Relaxed structures from a DFT study of Al on Si's site next to Al on Si's site in SiC (P63mc); 4H polytype, on the quasi-cubic site of Si and the quasi-cubic site of Si

They can include metastable forms, forms that only their symmetry keeps from distorting, and reference structures, such as a clean host or a free molecule. Many lattices were held, and may come from another functional. Learned potentials proposed many of the starting structures, and made any amorphous part.

A supercell with the defect (2 Al, 80 C and 78 Si atoms, net moment 2 μB), relaxed in HSE06:
160
Lattice="-6.1558 10.6622 0 7.6948 -2.6655 -10.0772 -12.3116 -5.3311 0" pbc="T T T"
Si -1.532 -2.661 -10.074
Si 4.616 -2.672 -10.075
Si -3.072 0.002 -10.075
Si 0.011 0.004 -10.073
Al -4.636 2.689 -10.057
Si -1.516 2.661 -10.073
Si 1.552 2.662 -10.076
Si 4.618 2.66 -10.076
Al -3.102 5.346 -10.052
C -6.156 -5.331 -8.19
C -3.078 -5.331 -8.189
C -7.694 -2.665 -8.189
C -4.616 -2.663 -8.19
C -1.537 -2.662 -8.187
C 1.54 -2.664 -8.187
C 4.615 -2.668 -8.185
C -9.232 0 -8.189
C -6.154 0.005 -8.189
C -3.076 0.007 -8.186
C 0.001 0.004 -8.187
C 3.078 0 -8.189
C -10.774 2.664 -8.188
C -7.694 2.666 -8.191
C -1.537 2.669 -8.184
C 1.541 2.666 -8.188
C -6.154 5.334 -8.186
C 0 5.33 -8.185
C -4.616 2.675 -8.095
C -3.081 5.33 -8.092
Si -4.618 -6.222 -7.561
Si -6.155 -3.554 -7.562
Si -3.077 -3.554 -7.562
Si 0.003 -3.557 -7.556
Si -7.692 -0.886 -7.561
Si -4.616 -0.884 -7.561
Si -1.54 -0.885 -7.557
Si 1.538 -0.892 -7.557
Si 4.616 -0.892 -7.56
Si -9.231 1.777 -7.561
Si -0.001 1.78 -7.554
Si 3.078 1.776 -7.559
Si -7.689 4.441 -7.563
Si 1.539 4.443 -7.557
Si -0.003 7.104 -7.557
Si -6.147 1.785 -7.546
Si -3.085 1.787 -7.543
Si -4.612 4.441 -7.522
Si -1.547 4.447 -7.54
Si -3.08 7.098 -7.54
C -7.697 -6.22 -5.667
C -9.237 -3.556 -5.669
C -6.157 -3.553 -5.67
C -3.079 -3.554 -5.669
C -10.772 -0.889 -5.662
C -7.696 -0.888 -5.669
C -4.618 -0.885 -5.667
C -1.54 -0.889 -5.663
C 1.534 -0.89 -5.665
C -12.314 1.775 -5.662
C -9.234 1.776 -5.667
C -6.165 1.773 -5.651
C 0 1.776 -5.66
C -10.774 4.442 -5.669
C -7.691 4.439 -5.669
C -6.155 7.107 -5.662
C -3.07 1.775 -5.647
C -4.625 4.448 -5.628
C -1.532 4.437 -5.643
C -3.08 7.118 -5.647
Si -7.697 -2.663 -5.051
Si -9.228 5.328 -5.056
Si -6.159 -5.329 -5.046
Si -4.619 -2.661 -5.046
Si -1.538 -2.667 -5.045
Si -12.31 0 -5.034
Si -9.232 0.002 -5.044
Si -6.158 0.003 -5.041
Si -3.078 0.003 -5.039
Si -0.003 0 -5.04
Si 3.073 -0.001 -5.046
Si -10.772 2.666 -5.047
Si -7.696 2.666 -5.039
Si -4.619 2.666 -5.036
Si -1.536 2.665 -5.028
Si 1.539 2.666 -5.041
Si -6.157 5.332 -5.03
Si -3.078 5.334 -5.034
Si -4.619 7.999 -5.034
Si -1.541 7.999 -5.039
C -9.241 -5.335 -3.162
C -10.775 -2.667 -3.152
C -7.701 -2.662 -3.174
C -4.619 -2.66 -3.157
C -9.232 0.002 -3.153
C -6.155 0.003 -3.158
C -3.079 0 -3.154
C -0.004 -0.003 -3.15
C -13.852 2.664 -3.155
C -10.765 2.665 -3.162
C -7.692 2.666 -3.15
C -12.318 5.33 -3.157
C -9.217 5.322 -3.178
C -7.69 7.99 -3.16
C -12.308 0.001 -3.145
C -4.615 2.662 -3.144
C -1.537 2.663 -3.141
C -6.154 5.33 -3.144
C -3.074 5.33 -3.143
C -4.618 7.995 -3.146
Si -10.776 -4.443 -2.521
Si -7.711 -4.43 -2.524
Si -12.311 -1.776 -2.518
Si -9.236 -1.775 -2.523
Si -6.173 -1.77 -2.521
Si -3.067 -1.775 -2.52
Si -13.848 0.891 -2.518
Si -10.77 0.892 -2.521
Si -7.693 0.891 -2.521
Si -4.616 0.886 -2.519
Si -1.541 0.887 -2.517
Si -12.309 3.546 -2.523
Si -15.388 3.556 -2.523
Si -9.231 3.555 -2.526
Si -6.153 3.554 -2.518
Si -3.076 3.554 -2.517
Si -10.753 6.209 -2.545
Si -7.692 6.219 -2.523
Si -4.613 6.22 -2.518
Si -6.156 8.883 -2.518
C -6.242 -1.729 -0.664
C -12.301 3.475 -0.664
C -10.677 6.166 -0.712
C -13.938 6.274 -0.667
C -9.154 8.918 -0.66
C -10.792 -4.444 -0.626
C -12.315 -1.775 -0.624
C -9.26 -1.762 -0.628
C -13.852 0.883 -0.623
C -10.766 0.886 -0.625
C -7.699 0.904 -0.626
C -4.616 0.887 -0.624
C -1.538 0.894 -0.623
C -9.222 3.545 -0.629
C -15.385 3.556 -0.628
C -6.147 3.554 -0.622
C -3.077 3.552 -0.622
C -7.67 6.217 -0.627
C -4.608 6.219 -0.623
C -6.142 8.881 -0.623
Si -10.781 -2.67 0
Si -7.708 -2.655 -0.004
Si -12.309 0.001 0
Si -6.162 0 -0.001
Si -16.92 2.662 0
Si -13.847 2.664 0
Si -4.614 2.661 0
Si -1.541 2.665 0.001
Si -15.397 5.338 -0.005
Si -7.689 7.993 0
Si -6.165 10.655 0.001

A supercell with the defect (2 Al, 80 C and 78 Si atoms), relaxed in HSE06:
160
Lattice="-6.1558 10.6622 0 7.6948 -2.6655 -10.0772 -12.3116 -5.3311 0" pbc="T T T"
Si -7.696 -2.662 -10.075
Si -1.541 -2.655 -10.075
Si 4.61 -2.674 -10.075
Si -6.159 0.018 -10.074
Si -3.073 0.012 -10.074
Si 0.011 0.005 -10.073
Si 6.147 0.005 -10.076
Al -4.643 2.714 -10.057
Si -1.514 2.672 -10.075
Si 1.554 2.665 -10.076
Al -3.107 5.345 -10.06
C -6.158 -5.331 -8.19
C -3.081 -5.329 -8.19
C -7.693 -2.664 -8.189
C -4.617 -2.661 -8.19
C -1.538 -2.662 -8.188
C 1.54 -2.669 -8.188
C 4.614 -2.672 -8.186
C -9.231 0.002 -8.189
C -6.154 0.008 -8.188
C -3.074 0.007 -8.186
C 0.004 0.001 -8.187
C 3.079 -0.003 -8.189
C -10.775 2.665 -8.188
C -7.695 2.669 -8.193
C -1.532 2.667 -8.184
C 1.544 2.666 -8.188
C -6.157 5.333 -8.19
C 0.002 5.329 -8.186
C -4.616 2.673 -8.094
C -3.081 5.324 -8.094
Si -4.619 -6.219 -7.562
Si -6.157 -3.551 -7.561
Si -3.079 -3.551 -7.562
Si 0 -3.557 -7.558
Si -7.694 -0.882 -7.559
Si -4.617 -0.88 -7.56
Si -1.539 -0.884 -7.557
Si 1.538 -0.893 -7.557
Si 4.614 -0.892 -7.559
Si -9.232 1.781 -7.563
Si 0 1.781 -7.555
Si 3.077 1.776 -7.558
Si -7.692 4.445 -7.565
Si 1.539 4.445 -7.558
Si -0.003 7.104 -7.558
Si -6.15 1.791 -7.545
Si -3.085 1.791 -7.545
Si -4.617 4.444 -7.524
Si -1.547 4.447 -7.542
Si -3.082 7.096 -7.541
C -7.698 -6.22 -5.667
C -9.237 -3.556 -5.668
C -6.158 -3.552 -5.67
C -3.079 -3.554 -5.67
C -10.771 -0.889 -5.663
C -7.696 -0.888 -5.668
C -4.617 -0.886 -5.666
C -1.539 -0.891 -5.664
C 1.535 -0.891 -5.665
C -12.314 1.775 -5.663
C -9.233 1.777 -5.669
C -6.165 1.772 -5.651
C 0.002 1.775 -5.66
C -10.775 4.443 -5.67
C -7.69 4.438 -5.672
C -6.155 7.105 -5.663
C -3.069 1.774 -5.647
C -4.625 4.447 -5.629
C -1.531 4.436 -5.644
C -3.08 7.116 -5.648
Si -9.225 5.326 -5.059
Si -6.157 -5.329 -5.047
Si -7.698 -2.665 -5.048
Si -4.616 -2.665 -5.044
Si -1.536 -2.67 -5.045
Si -12.309 -0.002 -5.036
Si -9.232 0.001 -5.043
Si -6.156 -0.001 -5.039
Si -3.075 -0.001 -5.038
Si -0.001 -0.002 -5.04
Si 3.074 -0.002 -5.044
Si -10.77 2.666 -5.05
Si -7.693 2.663 -5.04
Si -4.615 2.662 -5.036
Si -1.534 2.662 -5.029
Si 1.539 2.665 -5.04
Si -6.155 5.329 -5.031
Si -3.075 5.331 -5.035
Si -4.617 7.996 -5.034
Si -1.539 7.998 -5.04
C -9.243 -5.333 -3.162
C -10.777 -2.665 -3.151
C -7.704 -2.662 -3.172
C -4.619 -2.663 -3.155
C -9.232 0.002 -3.153
C -6.155 -0.001 -3.157
C -3.079 -0.004 -3.154
C -0.004 -0.004 -3.15
C -13.852 2.666 -3.156
C -10.763 2.666 -3.165
C -7.688 2.663 -3.152
C -12.321 5.333 -3.16
C -9.213 5.32 -3.182
C -7.688 7.988 -3.161
C -12.308 0.003 -3.146
C -4.613 2.658 -3.144
C -1.537 2.662 -3.142
C -6.15 5.328 -3.144
C -3.072 5.33 -3.144
C -4.616 7.996 -3.147
Si -10.777 -4.444 -2.52
Si -7.71 -4.434 -2.52
Si -12.311 -1.777 -2.518
Si -9.237 -1.777 -2.52
Si -6.171 -1.782 -2.515
Si -3.061 -1.786 -2.517
Si -13.845 0.892 -2.518
Si -10.767 0.891 -2.522
Si -7.691 0.885 -2.52
Si -4.614 0.878 -2.517
Si -1.54 0.882 -2.516
Si -12.3 3.545 -2.526
Si -6.148 3.549 -2.519
Si -15.386 3.558 -2.522
Si -9.224 3.55 -2.529
Si -3.074 3.551 -2.517
Si -10.744 6.195 -2.539
Si -7.684 6.214 -2.524
Si -4.61 6.218 -2.518
Si -6.153 8.881 -2.518
C -6.244 -1.739 -0.661
C -12.297 3.476 -0.667
C -10.679 6.147 -0.71
C -13.939 6.275 -0.666
C -9.155 8.91 -0.659
C -10.801 -4.438 -0.625
C -12.325 -1.77 -0.624
C -9.27 -1.76 -0.626
C -13.85 0.894 -0.624
C -10.768 0.889 -0.627
C -7.699 0.9 -0.625
C -4.618 0.883 -0.623
C -1.545 0.892 -0.623
C -9.215 3.543 -0.632
C -15.385 3.566 -0.628
C -6.145 3.553 -0.623
C -3.078 3.556 -0.622
C -7.661 6.217 -0.628
C -4.604 6.224 -0.623
C -6.138 8.885 -0.624
Si -10.791 -2.659 -0.002
Si -7.726 -2.643 -0.011
Si -12.315 0.011 0.001
Si -6.169 -0.003 -0.003
Si -0.013 0 0
Si -16.921 2.671 0
Si -4.616 2.661 0.001
Si -15.406 5.356 -0.009
Si -7.687 8 -0.002
